Calculated properties

Nb₁₁RuSi₂₄ [C222] (element: Ru) was studied in r2SCAN, harmonic, where its square root of the one-axis MSD of ruthenium atoms at 298 K calculated with the r²SCAN functional equals 0.067 angstrom.